Relaxed structures from a DFT study of S on Si's site at the 30° Shockley partial in Si (Fd-3m)

They can include metastable forms and reference structures, such as a clean host or a free molecule. Learned potentials proposed many of the starting structures, and made any amorphous part.

The defect in the perfect supercell (SSi575), relaxed in r2SCAN:
576
Lattice="20.0042 -18.8602 0 20.0042 18.8602 0 0 0 15.3993" pbc="T T T"
Si 20.005 -16.502 0.001
Si 22.228 -15.716 0.001
Si 15.559 -13.361 0
Si 22.229 -13.358 0.001
Si 17.782 -12.574 0.001
Si 24.452 -12.572 0.001
Si 11.113 -10.217 0.001
Si 17.782 -10.216 0.001
Si 24.453 -10.214 0.001
Si 13.336 -9.431 0.001
Si 20.005 -9.43 0.001
Si 26.678 -9.427 0.001
Si 13.336 -7.073 0.001
Si 20.005 -7.072 0.001
Si 8.89 -6.287 0.001
Si 15.559 -6.287 0.001
Si 22.228 -6.286 0.001
Si 28.897 -6.276 0.014
Si 8.89 -3.929 0.001
Si 15.558 -3.929 0.001
Si 22.226 -3.928 0.001
Si 28.889 -3.925 0.006
Si 35.57 -3.925 0.002
Si 31.11 -3.15 0.013
Si 4.446 -3.143 0.001
Si 11.113 -3.144 0.001
Si 17.781 -3.143 0.001
Si 24.449 -3.142 0.001
Si 4.446 -0.786 0.001
Si 11.113 -0.786 0.001
Si 17.781 -0.786 0.001
Si 24.448 -0.785 0.001
Si 37.788 -0.784 0.001
Si 0.001 0.001 0
Si 6.668 0 0.001
Si 13.336 -0.001 0.001
Si 20.003 0.001 0.001
Si 26.67 0 0.001
Si 33.34 -0.006 0
Si 6.668 2.358 0.001
Si 13.336 2.357 0.001
Si 20.003 2.358 0.001
Si 26.671 2.358 0
Si 33.34 2.354 0
Si 8.891 3.143 0.001
Si 15.558 3.143 0.001
Si 22.225 3.144 0.001
Si 28.894 3.142 0
Si 35.562 3.141 0
Si 8.89 5.499 0.002
Si 15.559 5.499 0.002
Si 22.226 5.502 0
Si 28.895 5.5 0
Si 11.113 6.281 0.002
Si 17.78 6.287 0
Si 24.449 6.288 0
Si 31.117 6.286 0
Si 11.112 8.637 0.003
Si 17.782 8.644 0
Si 24.449 8.645 0.001
Si 20.004 9.431 0
Si 26.672 9.43 0.001
Si 20.006 11.788 0.001
Si 26.672 11.788 0.001
Si 22.227 12.574 0.001
Si 22.228 14.931 0.001
Si 17.787 15.72 0.001
Si 13.39 11.749 0.091
Si 18.893 -15.717 1.926
Si 18.893 -13.359 1.926
Si 25.562 -13.358 1.926
Si 14.447 -12.574 1.925
Si 21.116 -12.573 1.926
Si 14.448 -10.217 1.926
Si 21.117 -10.215 1.925
Si 27.784 -10.216 1.927
Si 10.002 -9.431 1.926
Si 16.671 -9.43 1.926
Si 23.34 -9.429 1.926
Si 10.002 -7.073 1.925
Si 16.67 -7.073 1.925
Si 23.337 -7.071 1.926
Si 30.002 -7.071 1.932
Si 12.225 -6.287 1.926
Si 18.893 -6.287 1.926
Si 25.56 -6.284 1.927
Si 32.216 -6.277 1.927
Si 5.557 -3.929 1.926
Si 12.225 -3.93 1.926
Si 18.892 -3.929 1.926
Si 25.557 -3.928 1.927
Si 32.227 -3.925 1.932
Si 7.779 -3.144 1.926
Si 14.447 -3.144 1.926
Si 21.114 -3.143 1.926
Si 27.778 -3.14 1.93
Si 34.452 -3.142 1.926
Si 1.112 -0.785 1.925
Si 7.78 -0.786 1.926
Si 14.447 -0.786 1.926
Si 21.114 -0.785 1.926
Si 27.781 -0.783 1.926
Si 34.452 -0.785 1.926
Si 3.335 0.001 1.926
Si 10.002 -0.001 1.926
Si 16.669 0 1.926
Si 23.336 0.001 1.926
Si 30.004 0 1.926
Si 36.675 0 1.926
Si 3.334 2.358 1.926
Si 10.002 2.357 1.926
Si 16.669 2.358 1.926
Si 23.337 2.359 1.926
Si 30.005 2.357 1.925
Si 36.674 2.357 1.925
Si 5.557 3.144 1.926
Si 12.225 3.142 1.926
Si 18.891 3.144 1.926
Si 25.56 3.144 1.925
Si 32.228 3.142 1.925
Si 12.225 5.499 1.927
Si 18.891 5.502 1.926
Si 25.56 5.502 1.925
Si 32.229 5.5 1.925
Si 7.78 6.287 1.926
Si 14.446 6.286 1.926
Si 21.114 6.288 1.925
Si 27.783 6.287 1.925
Si 14.445 8.649 1.924
Si 21.114 8.645 1.925
Si 27.783 8.644 1.925
Si 10.001 9.43 1.926
Si 16.666 9.433 1.921
Si 23.337 9.431 1.926
Si 16.665 11.789 1.924
Si 23.337 11.789 1.926
Si 18.894 12.575 1.924
Si 25.56 12.574 1.926
Si 18.895 14.932 1.926
Si 21.117 15.717 1.926
Si 33.34 2.358 3.85
Si 28.894 3.144 3.85
Si 17.779 6.289 3.85
Si 17.778 8.647 3.849
Si 13.332 9.433 3.848
Si 20.001 9.432 3.85
Si 13.335 11.789 3.844
Si 15.555 12.577 3.847
Si 17.782 15.718 3.85
Si 20.005 -16.502 3.85
Si 22.227 -15.716 3.851
Si 15.559 -13.359 3.85
Si 22.227 -13.359 3.851
Si 17.782 -12.573 3.85
Si 24.45 -12.573 3.851
Si 11.114 -10.217 3.85
Si 17.782 -10.216 3.85
Si 24.45 -10.215 3.85
Si 13.336 -9.431 3.85
Si 20.005 -9.43 3.851
Si 26.672 -9.429 3.851
Si 13.336 -7.073 3.85
Si 20.003 -7.072 3.851
Si 26.669 -7.072 3.852
Si 8.891 -6.287 3.85
Si 15.559 -6.287 3.851
Si 22.225 -6.286 3.851
Si 28.891 -6.284 3.854
Si 8.891 -3.929 3.851
Si 15.559 -3.93 3.851
Si 22.225 -3.929 3.851
Si 28.893 -3.928 3.851
Si 35.563 -3.927 3.851
Si 4.445 -3.143 3.851
Si 11.114 -3.144 3.851
Si 17.781 -3.144 3.851
Si 24.447 -3.142 3.851
Si 31.114 -3.14 3.853
Si 4.446 -0.786 3.851
Si 11.114 -0.786 3.851
Si 17.78 -0.786 3.851
Si 24.448 -0.785 3.851
Si 31.116 -0.783 3.851
Si 37.787 -0.785 3.85
Si 0.001 0.001 3.85
Si 6.668 0 3.851
Si 13.336 0 3.851
Si 20.003 0.001 3.851
Si 26.67 0.002 3.851
Si 33.339 0 3.85
Si 6.668 2.357 3.851
Si 13.336 2.357 3.851
Si 20.003 2.359 3.851
Si 26.671 2.359 3.85
Si 8.89 3.142 3.851
Si 15.558 3.144 3.852
Si 22.226 3.145 3.85
Si 35.563 3.143 3.85
Si 8.89 5.5 3.851
Si 15.558 5.501 3.851
Si 22.226 5.502 3.85
Si 28.894 5.502 3.85
Si 11.112 6.287 3.85
Si 24.448 6.288 3.85
Si 31.117 6.286 3.85
Si 11.111 8.644 3.852
Si 24.448 8.645 3.85
Si 26.672 9.43 3.85
Si 20.003 11.789 3.851
Si 26.673 11.788 3.85
Si 22.226 12.574 3.851
Si 22.227 14.931 3.851
Si 18.893 -15.717 5.775
Si 18.893 -13.359 5.775
Si 25.561 -13.359 5.776
Si 14.448 -12.574 5.775
Si 21.116 -12.573 5.776
Si 14.448 -10.216 5.775
Si 21.116 -10.215 5.776
Si 27.782 -10.215 5.775
Si 10.002 -9.431 5.775
Si 16.671 -9.43 5.776
Si 23.338 -9.429 5.776
Si 30.003 -9.429 5.776
Si 10.003 -7.073 5.775
Si 16.67 -7.073 5.776
Si 23.337 -7.072 5.775
Si 30.005 -7.072 5.775
Si 12.225 -6.287 5.776
Si 18.892 -6.287 5.776
Si 25.558 -6.285 5.776
Si 32.225 -6.284 5.774
Si 5.557 -3.929 5.775
Si 12.225 -3.93 5.776
Si 18.892 -3.929 5.776
Si 25.559 -3.928 5.775
Si 32.228 -3.928 5.774
Si 7.78 -3.144 5.776
Si 14.447 -3.144 5.776
Si 21.114 -3.143 5.775
Si 27.78 -3.141 5.775
Si 34.45 -3.141 5.775
Si 1.112 -0.786 5.775
Si 7.78 -0.786 5.776
Si 14.447 -0.787 5.776
Si 21.114 -0.785 5.775
Si 27.782 -0.784 5.775
Si 34.451 -0.784 5.775
Si 3.335 0 5.775
Si 10.003 0 5.776
Si 16.67 -0.001 5.776
Si 23.336 0.002 5.775
Si 30.004 0.002 5.775
Si 36.674 0 5.775
Si 3.334 2.358 5.776
Si 10.002 2.357 5.776
Si 16.669 2.357 5.775
Si 23.337 2.359 5.775
Si 30.005 2.359 5.775
Si 36.675 2.358 5.775
Si 5.557 3.143 5.776
Si 12.224 3.144 5.776
Si 18.891 3.145 5.775
Si 25.559 3.145 5.775
Si 32.228 3.143 5.775
Si 12.224 5.502 5.775
Si 18.891 5.503 5.775
Si 25.56 5.502 5.775
Si 32.229 5.501 5.775
Si 7.779 6.287 5.776
Si 14.445 6.289 5.775
Si 21.114 6.288 5.775
Si 27.783 6.288 5.775
Si 14.444 8.648 5.775
Si 21.113 8.646 5.775
Si 27.783 8.645 5.775
Si 16.667 9.433 5.775
Si 23.336 9.431 5.775
Si 16.666 11.79 5.775
Si 23.339 11.788 5.775
Si 18.89 12.575 5.775
Si 25.562 12.573 5.775
Si 18.892 14.932 5.775
Si 21.115 15.717 5.775
Si 20.005 -16.502 7.7
Si 22.227 -15.716 7.701
Si 15.559 -13.359 7.7
Si 22.227 -13.359 7.701
Si 17.782 -12.573 7.701
Si 24.45 -12.573 7.701
Si 11.114 -10.217 7.7
Si 17.782 -10.216 7.701
Si 24.45 -10.215 7.701
Si 13.336 -9.431 7.701
Si 20.005 -9.43 7.701
Si 26.672 -9.428 7.7
Si 13.336 -7.073 7.701
Si 20.003 -7.072 7.701
Si 26.669 -7.071 7.7
Si 8.891 -6.287 7.7
Si 15.559 -6.287 7.701
Si 22.226 -6.286 7.701
Si 28.891 -6.284 7.696
Si 8.891 -3.929 7.7
Si 15.559 -3.93 7.701
Si 22.225 -3.929 7.7
Si 28.893 -3.927 7.699
Si 35.563 -3.927 7.699
Si 4.445 -3.143 7.7
Si 11.114 -3.144 7.701
Si 17.781 -3.144 7.701
Si 24.447 -3.142 7.7
Si 31.114 -3.14 7.695
Si 4.446 -0.786 7.7
Si 11.114 -0.786 7.701
Si 17.781 -0.786 7.701
Si 24.448 -0.784 7.699
Si 31.116 -0.783 7.699
Si 37.787 -0.785 7.7
Si 0.001 0.001 7.7
Si 6.668 0 7.7
Si 13.336 0 7.7
Si 20.003 0.001 7.7
Si 26.671 0.002 7.699
Si 33.339 0 7.699
Si 6.668 2.357 7.701
Si 13.336 2.358 7.7
Si 20.003 2.359 7.7
Si 26.671 2.359 7.7
Si 33.34 2.358 7.7
Si 8.89 3.143 7.701
Si 15.558 3.145 7.7
Si 22.226 3.145 7.7
Si 28.894 3.144 7.7
Si 35.563 3.143 7.7
Si 8.89 5.5 7.7
Si 15.557 5.502 7.7
Si 22.226 5.502 7.7
Si 28.894 5.501 7.7
Si 11.112 6.286 7.701
Si 17.779 6.289 7.701
Si 24.448 6.288 7.7
Si 31.117 6.286 7.7
Si 11.112 8.644 7.699
Si 17.778 8.647 7.701
Si 24.448 8.645 7.7
Si 13.332 9.433 7.703
Si 20.002 9.432 7.701
Si 26.671 9.431 7.7
Si 13.335 11.788 7.705
Si 20.003 11.789 7.699
Si 26.673 11.788 7.7
Si 15.555 12.577 7.703
Si 22.226 12.574 7.699
Si 22.227 14.931 7.7
Si 17.782 15.718 7.7
Si 18.893 -15.717 9.625
Si 18.893 -13.359 9.626
Si 25.562 -13.358 9.626
Si 14.447 -12.574 9.626
Si 21.116 -12.573 9.626
Si 14.448 -10.217 9.626
Si 21.117 -10.215 9.626
Si 27.784 -10.216 9.624
Si 10.002 -9.431 9.625
Si 16.671 -9.43 9.626
Si 23.34 -9.429 9.626
Si 10.002 -7.073 9.625
Si 16.671 -7.073 9.626
Si 23.338 -7.071 9.625
Si 30.002 -7.071 9.618
Si 12.225 -6.287 9.626
Si 18.893 -6.287 9.626
Si 25.56 -6.284 9.624
Si 32.216 -6.277 9.621
Si 5.557 -3.929 9.625
Si 12.225 -3.93 9.626
Si 18.892 -3.929 9.626
Si 25.557 -3.927 9.624
Si 32.227 -3.925 9.618
Si 7.779 -3.144 9.625
Si 14.447 -3.144 9.625
Si 21.115 -3.143 9.625
Si 27.778 -3.139 9.621
Si 34.452 -3.142 9.624
Si 1.112 -0.785 9.625
Si 7.779 -0.786 9.625
Si 14.447 -0.786 9.625
Si 21.114 -0.785 9.625
Si 27.781 -0.783 9.624
Si 34.452 -0.785 9.623
Si 3.335 0.001 9.625
Si 10.002 -0.001 9.625
Si 16.669 0 9.625
Si 23.337 0.001 9.624
Si 30.004 0 9.624
Si 36.675 0 9.624
Si 3.335 2.358 9.626
Si 10.002 2.357 9.626
Si 16.669 2.358 9.624
Si 23.337 2.359 9.625
Si 30.005 2.358 9.625
Si 36.674 2.357 9.625
Si 5.557 3.144 9.626
Si 12.225 3.143 9.625
Si 18.891 3.144 9.625
Si 25.56 3.144 9.625
Si 32.228 3.142 9.625
Si 12.225 5.499 9.624
Si 18.891 5.502 9.625
Si 25.56 5.502 9.625
Si 32.229 5.5 9.626
Si 7.78 6.287 9.625
Si 14.446 6.287 9.626
Si 21.114 6.288 9.625
Si 27.783 6.287 9.625
Si 21.114 8.645 9.625
Si 27.783 8.644 9.625
Si 14.445 8.65 9.627
Si 10.001 9.43 9.624
Si 16.667 9.433 9.629
Si 23.337 9.431 9.625
Si 16.665 11.788 9.626
Si 23.338 11.788 9.624
Si 18.894 12.575 9.625
Si 25.561 12.574 9.625
Si 18.895 14.932 9.623
Si 21.117 15.717 9.625
Si 28.898 -6.276 11.537
Si 28.889 -3.925 11.544
Si 35.57 -3.925 11.547
Si 24.449 -3.141 11.55
Si 31.109 -3.148 11.536
Si 24.448 -0.784 11.549
Si 37.788 -0.784 11.549
Si 20.003 0.001 11.55
Si 26.67 0 11.549
Si 33.34 -0.005 11.549
Si 20.003 2.358 11.55
Si 26.671 2.358 11.55
Si 15.558 3.143 11.55
Si 22.226 3.144 11.55
Si 15.559 5.499 11.549
Si 22.226 5.502 11.55
Si 11.113 6.282 11.549
Si 24.448 6.287 11.55
Si 11.112 8.637 11.548
Si 24.449 8.645 11.55
Si 26.672 9.43 11.55
Si 13.39 11.752 11.458
Si 20.006 11.788 11.548
Si 26.672 11.788 11.55
Si 22.227 12.575 11.549
Si 22.227 14.932 11.55
Si 17.787 15.72 11.549
Si 20.005 -16.502 11.55
Si 22.228 -15.715 11.551
Si 15.559 -13.361 11.55
Si 22.229 -13.358 11.551
Si 17.782 -12.574 11.55
Si 24.452 -12.572 11.551
Si 11.113 -10.217 11.55
Si 17.782 -10.216 11.551
Si 24.453 -10.214 11.551
Si 13.336 -9.431 11.55
Si 20.005 -9.43 11.551
Si 26.678 -9.427 11.55
Si 13.336 -7.073 11.551
Si 20.005 -7.072 11.551
Si 26.676 -7.071 11.553
Si 8.89 -6.287 11.55
Si 15.559 -6.287 11.551
Si 22.228 -6.286 11.551
Si 8.89 -3.93 11.55
Si 15.558 -3.929 11.55
Si 22.226 -3.928 11.55
Si 4.445 -3.143 11.55
Si 11.113 -3.144 11.55
Si 17.781 -3.143 11.55
Si 4.445 -0.786 11.55
Si 11.113 -0.786 11.55
Si 17.781 -0.786 11.55
Si 31.119 -0.789 11.552
Si 0.002 0.001 11.55
Si 6.668 0 11.55
Si 13.336 -0.001 11.55
Si 6.668 2.357 11.551
Si 13.336 2.357 11.55
Si 33.34 2.354 11.55
Si 8.89 3.143 11.551
Si 28.894 3.142 11.55
Si 35.563 3.141 11.55
Si 8.89 5.499 11.55
Si 28.895 5.5 11.55
Si 17.781 6.287 11.551
Si 31.117 6.286 11.55
Si 17.782 8.644 11.55
Si 13.331 9.42 11.559
Si 20.004 9.431 11.55
Si 15.569 12.583 11.558
Si 18.893 -15.717 13.475
Si 18.894 -13.359 13.475
Si 25.563 -13.358 13.475
Si 14.447 -12.575 13.475
Si 21.117 -12.572 13.476
Si 14.447 -10.217 13.475
Si 21.118 -10.215 13.475
Si 27.788 -10.21 13.476
Si 10.002 -9.43 13.475
Si 16.67 -9.431 13.475
Si 23.341 -9.428 13.475
Si 10.002 -7.073 13.475
Si 16.67 -7.073 13.475
Si 23.341 -7.071 13.475
Si 29.902 -7.106 13.475
Si 12.224 -6.287 13.475
Si 18.893 -6.286 13.475
Si 25.565 -6.283 13.475
S 32.225 -6.283 13.473
Si 5.557 -3.929 13.475
Si 12.224 -3.93 13.475
Si 18.892 -3.929 13.475
Si 25.559 -3.926 13.475
Si 32.227 -3.821 13.473
Si 34.465 -3.151 13.474
Si 7.779 -3.144 13.475
Si 14.447 -3.144 13.475
Si 21.115 -3.142 13.475
Si 27.782 -3.142 13.475
Si 1.112 -0.785 13.475
Si 7.779 -0.786 13.475
Si 14.447 -0.786 13.475
Si 21.114 -0.785 13.475
Si 27.781 -0.785 13.475
Si 34.448 -0.791 13.474
Si 3.335 0 13.475
Si 10.002 -0.001 13.475
Si 16.67 0 13.475
Si 23.337 0.001 13.475
Si 30.005 -0.005 13.475
Si 36.676 -0.002 13.475
Si 3.335 2.358 13.475
Si 10.002 2.357 13.475
Si 16.669 2.357 13.475
Si 23.337 2.359 13.475
Si 30.006 2.354 13.475
Si 36.675 2.356 13.475
Si 5.557 3.145 13.475
Si 12.224 3.141 13.475
Si 18.892 3.143 13.475
Si 25.559 3.144 13.475
Si 32.228 3.141 13.475
Si 12.225 5.5 13.475
Si 18.892 5.501 13.475
Si 25.56 5.502 13.475
Si 32.229 5.499 13.475
Si 7.782 6.287 13.476
Si 14.448 6.281 13.475
Si 21.115 6.288 13.475
Si 27.783 6.287 13.475
Si 14.449 8.637 13.475
Si 21.116 8.645 13.475
Si 27.783 8.644 13.475
Si 10.014 9.421 13.475
Si 16.67 9.43 13.475
Si 23.338 9.431 13.475
Si 16.678 11.789 13.474
Si 23.338 11.788 13.475
Si 18.899 12.575 13.474
Si 25.561 12.574 13.475
Si 18.894 14.932 13.475
Si 21.118 15.718 13.475
Si 26.676 -7.072 15.398
Si 31.119 -0.79 15.396
Si 13.331 9.418 15.391
Si 15.568 12.583 15.39
